ωB97X-D3(BJ) run on gaseous Ge(NMe2)4, name: tetrakis(dimethylamino)germane finished: zero-point energy E_ZP = 9.029 eV
r²SCAN with a full core hole run on a-InGaZnO4 obtained at a quenching rate of 270 K ps⁻¹, O atom (neighbours Ga at 1.82 Å (which has 5 O), Ga at 1.85 Å (4 O), In at 2.30 Å (6 O), In at 2.62 Å (6 O)), defect-free, quenched sample 2, 1 eV broadening, energy scale calibrated to ZnO's measured peak (remark: not checked against measurements; a learned potential made the glass) finished: O K-edge XANES peak height (absolute cross section, peak 1 of 2) = 0.95 Mb, oxygen K-edge photoabsorption cross section at peak 2 of 2 = 1.04 Mb
scalar-relativistic CCSD(T) run on pair of neutral Mn and Ge atoms in vacuum, lowest electronic state found, relative to the separate atoms (remark: not checked against measurements) finished: interaction energy at a separation of 0.25 Å = 8485.7 eV, interaction energy at a separation of 0.3 Å = 5515.4 eV, interaction energy at a separation of 0.35 Å = 3798.0 eV, interaction energy at a separation of 0.4 Å = 2604.8 eV, interaction energy at a separation of 0.7 Å = 417.7 eV, interaction energy at a separation of 0.8 Å = 260.2 eV
DFT (r2SCAN) run on In-Ga-Zn oxide (amorphous, 4:2:3 metal atomic ratio), In atom (bonded to 5 O and 1 H; to 5 O without the defect; 2.16 Å from the defect) at an O vacancy holding one H (charge +1; as H on metal; the missing O was bonded to 3 In; nearest metals In at 2.0 Å, In at 2.5 Å, Zn at 2.8 Å, In at 2.9 Å and In at 3.3 Å) (remark: not checked against measurements; a learned potential made the glass; without the cell's charged background, about 0.2 eV higher per unit of positive charge; with the core hole its sign may differ) finished: initial-state ΔBE(In 1s) vs. the In mean in the defect-free film = 0.81 eV, In 1s binding energy shift in the initial-state approximation, relative to the same atom without the defect = 0.41 eV